Computed values

Q: What does HSE06 give for Fe5Ir (P4/mmm)?
A: The near-Fermi-level density of states (DOS, window half-width ≈ 0.2 eV) is 0.371 states/eV per atom, the spin polarisation of the electronic states near the Fermi level is -40.72 % and the largest single-site spin moment (m_max) is 3.323 Bohr magnetons.